Computed values

Crystal  Case  Functional  Remark  Result
amorphous Ga-Zn oxide (Ga:Zn = 5:1)  O atom (bonded to 2 Ga and 1 Zn; 3.63 Å from the defect) at interstitial H (charge -1; as a hydroxyl; nearest metals Ga at 2.5 Å, Ga at 2.8 Å, Ga at 2.8 Å, Ga at 2.8 Å and Zn at 3.2 Å)  LAK on r2SCAN geometries  such values missed their lab check; a learned potential made the glass; metals trap two of the electrons  ¹⁷O C_Q 5.37 MHz
amorphous In-Ga oxide (In:Ga = 1:2)  O atom (bonded to 2 Ga; 3.58 Å from the defect) at an O vacancy (charge +2; the missing O was bonded to 2 In and 1 Ga; nearest metals In at 2.2 Å, In at 2.3 Å, Ga at 2.8 Å, Ga at 3.3 Å and Ga at 3.5 Å)  HSE06 on r2SCAN geometries  such values missed their lab check; a learned potential made the glass; includes a lasting rearrangement of the glass  ¹⁷O C_Q 5.18 MHz
amorphous InGaZnO_x (In/Ga/Zn molar ratio 2/1/3)  O atom (bonded to 2 In, 1 Ga and 1 Zn at 1.85 to 2.52 Å), defect-free, quenched sample 3  LAK on r2SCAN geometries  such values missed their lab check; a learned potential made the glass  ¹⁷O C_Q -3.49 MHz
amorphous InGaZnO_x (In/Ga/Zn molar ratio 1/1/2)  O atom (bonded to 2 In and 2 Zn; 3.26 Å from the defect) at an O vacancy (charge 0; the missing O was bonded to 2 In and 1 Ga; nearest metals Ga at 1.5 Å, In at 1.7 Å, In at 2.2 Å, Ga at 3.3 Å and Ga at 3.5 Å)  LAK on r2SCAN geometries  such values missed their lab check; a learned potential made the glass  ¹⁷O C_Q 1.86 MHz
non-crystalline Ga-Zn oxide of metal composition Ga:Zn = 2:1  O atom (bonded to 2 Ga and 1 Zn; 2.55 Å from the defect) at an O vacancy holding two H (charge 0; as two H on metals; the missing O was bonded to 2 Ga and 2 Zn; nearest metals Ga at 2.2 Å, Ga at 2.4 Å, Zn at 2.5 Å, Zn at 2.6 Å and Ga at 3.6 Å)  HSE06 on r2SCAN geometries  such values missed their lab check; a learned potential made the glass  ¹⁷O C_Q 4.95 MHz
amorphous In-Zn oxide (In:Zn = 2:1)  O atom (bonded to 3 In and 1 Zn; 3.65 Å from the defect) (the higher in coupling of 2 such) at interstitial H (charge -1; as a hydroxyl; nearest metals Zn at 2.5 Å, In at 2.5 Å, Zn at 2.5 Å, In at 2.9 Å and Zn at 3.1 Å)  r²SCAN  such values missed their lab check; a learned potential made the glass; it may ionize in a larger cell; metals trap two of the electrons, and in HSE06 such forms are almost never as stable as charge +1  ¹⁷O C_Q 1.98 MHz; EFG asymmetry parameter η 0.26
non-crystalline In-Ga oxide of metal composition In:Ga = 2:1  O atom (bonded to 3 In and 1 Ga at 1.83 to 2.26 Å) (the lower in coupling of 2 such), defect-free, quenched sample 3  LAK on r2SCAN geometries  such values missed their lab check; a learned potential made the glass  ¹⁷O C_Q -3.27 MHz
amorphous In-Ga-Zn oxide (In:Ga:Zn = 1:4:1)  O atom (bonded to 3 Ga; 3.94 Å from the defect) at an O vacancy holding two H (charge +2; as one H on metal and a hydroxyl; the missing O was bonded to 1 In, 1 Ga and 1 Zn; nearest metals Ga at 2.1 Å, Zn at 2.2 Å, In at 2.7 Å, Ga at 2.8 Å and Zn at 3.1 Å)  HSE06 on r2SCAN geometries  such values missed their lab check; a learned potential made the glass  ¹⁷O C_Q 6.40 MHz
glassy Ga2O3  O atom (of a hydroxyl; neighbours Ga at 1.86 Å (which has 4 O), Ga at 1.95 Å (5 O); H at 1.009 Å; 1.01 Å from the defect) at interstitial H (charge +1; as a hydroxyl; nearest metals Ga at 2.4 Å, Ga at 2.4 Å, Ga at 2.6 Å, Ga at 2.7 Å and Ga at 3.4 Å)  HSE06 on r2SCAN geometries  such values missed their lab check; a learned potential made the glass  ¹⁷O C_Q 5.61 MHz; EFG asymmetry parameter η 0.56
non-crystalline In-Zn oxide of metal composition In:Zn = 1:1  O atom (bonded to 2 In and 2 Zn; 2.63 Å from the defect) at an O vacancy (charge 0; the missing O was bonded to 4 In; nearest metals In at 1.4 Å, In at 2.0 Å, In at 2.4 Å, In at 2.5 Å and Zn at 3.3 Å)  HSE06 on r2SCAN geometries  such values missed their lab check; a learned potential made the glass  ¹⁷O C_Q 2.03 MHz
amorphous Ga-Zn oxide (Ga:Zn = 1:2)  O atom (bonded to 1 Ga and 2 Zn at 1.85 to 1.93 Å), defect-free, quenched sample 7  LAK on r2SCAN geometries  such values missed their lab check; a learned potential made the glass  ¹⁷O C_Q 4.52 MHz
non-crystalline In-Ga oxide of metal composition In:Ga = 1:5  O atom (bonded to 3 Ga; 2.61 Å from the defect) at an O vacancy holding one H (charge +1; as H on metal; the missing O was bonded to 3 Ga; nearest metals Ga at 1.8 Å, Ga at 1.9 Å, Ga at 2.2 Å, Ga at 3.6 Å and Ga at 3.8 Å)  LAK on r2SCAN geometries  such values missed their lab check; a learned potential made the glass  ¹⁷O C_Q 4.92 MHz
amorphous InGaZnO_x (In/Ga/Zn molar ratio 3/1/1)  O atom (bonded to 2 In and 1 Ga; 2.88 Å from the defect) at an O vacancy holding one H (charge +1; as H on metal; the missing O was bonded to 3 In; nearest metals In at 2.0 Å, In at 2.1 Å, In at 2.3 Å, Zn at 2.8 Å and Ga at 3.3 Å)  HSE06 on r2SCAN geometries  such values missed their lab check; a learned potential made the glass; includes a lasting rearrangement of the glass  ¹⁷O C_Q 4.20 MHz
non-crystalline In-Zn oxide of metal composition In:Zn = 1:2  O atom (bonded to 1 In and 3 Zn; 2.67 Å from the defect) at an O vacancy holding one H (charge -1; as H on metal; the missing O was bonded to 2 In and 2 Zn; nearest metals In at 1.9 Å, Zn at 2.1 Å, Zn at 2.1 Å, In at 2.2 Å and Zn at 3.5 Å)  LAK on r2SCAN geometries  such values missed their lab check; a learned potential made the glass; it may ionize in a larger cell; metals trap two of the electrons, and in HSE06 such forms are almost never as stable as charge +1  ¹⁷O C_Q -4.03 MHz
a-InGaZnO4 (cooling rate 3 K/ps)  O atom (bonded to 2 In and 2 Ga at 1.92 to 2.37 Å), defect-free, quenched sample 6  r2SCAN with semicore states  such values missed their lab check; a learned potential made the glass  ¹⁷O C_Q -2.16 MHz
amorphous InGaZnO_x (In/Ga/Zn molar ratio 3/2/1)  O atom (bonded to 2 In and 1 Ga; 3.16 Å from the defect) at an O vacancy holding one H (charge +1; as H on metal; the missing O was bonded to 3 In and 1 Ga; nearest metals In at 2.1 Å, In at 2.3 Å, In at 2.3 Å, Ga at 2.4 Å and Ga at 3.7 Å)  HSE06 on r2SCAN geometries  such values missed their lab check; a learned potential made the glass  ¹⁷O C_Q 5.26 MHz
amorphous InGaZnO_x (In/Ga/Zn molar ratio 10/1/1)  O atom (bonded to 4 In; 3.53 Å from the defect) at interstitial H (charge +1; as a hydroxyl; nearest metals In at 2.5 Å, In at 2.6 Å, In at 2.6 Å, In at 2.7 Å and In at 3.2 Å)  r²SCAN  such values missed their lab check; a learned potential made the glass; the sign means little, as η is near 1  ¹⁷O C_Q -2.33 MHz; EFG asymmetry parameter η 0.99
amorphous InGaZnO_x (In/Ga/Zn molar ratio 1/3/6)  O atom (bonded to 3 In and 1 Zn; 3.78 Å from the defect) at an O vacancy holding one H (charge -1; as H on metal; the missing O was bonded to 1 Ga and 3 Zn; nearest metals Zn at 1.5 Å, Ga at 1.7 Å, Zn at 2.0 Å, Zn at 2.3 Å and Ga at 3.5 Å)  r²SCAN  such values missed their lab check; a learned potential made the glass; metals trap two of the electrons, and in HSE06 such forms are almost never as stable as charge +1  ¹⁷O C_Q 4.13 MHz; EFG asymmetry parameter η 0.46
amorphous InGaZnO_x (In/Ga/Zn molar ratio 1/2/1)  O atom (bonded to 2 Ga and 1 Zn; 2.98 Å from the defect) at an O vacancy (charge 0; the missing O was bonded to 2 In and 1 Ga; nearest metals Zn at 1.5 Å, Ga at 1.8 Å, In at 2.2 Å, In at 2.4 Å and In at 3.7 Å)  HSE06 on r2SCAN geometries  such values missed their lab check; a learned potential made the glass  ¹⁷O C_Q -5.38 MHz
amorphous InGaZnO_x (In/Ga/Zn molar ratio 1/1/4)  O atom (bonded to 2 In, 1 Ga and 1 Zn; 2.89 Å from the defect) at an O vacancy with one H 3.6 Å away (charge -1; as H on metal; the missing O was bonded to 2 In and 2 Zn; the metals nearest to the vacant site are In at 1.8 Å, In at 2.1 Å, Zn at 2.3 Å, Zn at 2.4 Å and In at 3.5 Å)  LAK on r2SCAN geometries  such values missed their lab check; a learned potential made the glass; it may ionize in a larger cell; metals trap two of the electrons, and in HSE06 such forms are almost never as stable as charge +1  ¹⁷O C_Q -1.74 MHz
non-crystalline In-Ga oxide of metal composition In:Ga = 1:1  O atom (bonded to 2 In and 1 Ga; 1.54 Å from the defect) at interstitial H (charge -1; as a hydroxyl; nearest metals Ga at 2.4 Å, Ga at 2.6 Å, Ga at 2.6 Å, In at 2.7 Å and In at 3.4 Å)  HSE06 on r2SCAN geometries  such values missed their lab check; a learned potential made the glass; metals trap two of the electrons, and in HSE06 such forms are almost never as stable as charge +1  ¹⁷O C_Q 3.55 MHz
non-crystalline In-Ga oxide of metal composition In:Ga = 3:1  O atom (bonded to 2 In and 1 Ga at 1.88 to 2.11 Å), defect-free, quenched sample 6  r2SCAN with semicore states  such values missed their lab check; a learned potential made the glass  ¹⁷O C_Q 4.28 MHz
non-crystalline Ga-Zn oxide of metal composition Ga:Zn = 1:5  O atom (bonded to 2 Ga and 1 Zn; 3.86 Å from the defect) at interstitial H (charge -1; as a hydroxyl; nearest metals Zn at 2.5 Å, Zn at 2.5 Å, Zn at 3.3 Å, Zn at 3.4 Å and Zn at 3.6 Å)  LAK on r2SCAN geometries  such values missed their lab check; a learned potential made the glass; it may ionize in a larger cell; metals trap two of the electrons, and in HSE06 such forms are almost never as stable as charge +1  ¹⁷O C_Q 3.92 MHz
non-crystalline Ga-Zn oxide of metal composition Ga:Zn = 1:1  O atom (bonded to 2 Ga and 1 Zn at 1.85 to 2.00 Å), defect-free, quenched sample 8  r2SCAN with semicore states  such values missed their lab check; a learned potential made the glass  ¹⁷O C_Q 5.33 MHz